Calculated properties

In the lab, unstrained V3Ir (A15, Pm-3n) shows a band gap of 0 eV (a metal, no gap). A15 V₃Ir in Pm-3n ((110) biaxial strain, ε = +2.4%) was studied in optB86b-vdW, where its calculated energy band gap equals 0.00 eV. Mg₂CuAlTe₄ in I-42m was studied in vdW-DF (remark: without LO-TO splitting), where its highest phonon wavenumber at q = 0 (without LO–TO splitting) equals 292 cm-1. InAl₅As₅Sb in Cm was studied in MACE-MPA-0 (machine-learned potential), where its cell volume per atom equals 25.2 Å³/atom. Al₄As₃Sb in R3m (-2% axial strain in the [0001] direction) was studied in N12, where its average electron effective mass equals 0.33 m₀.